Calculated properties

Task: estimate the MACE-MPA-0 (machine-learned potential) result for Hg1 Pd3 (space group Pm-3m).
Answer: bulk modulus B0 122 GPa

Task: estimate the DFT-PBE result for Ga1 N3 Sc1 Y1 (space group P3m1).
Answer: bulk modulus B0 179 GPa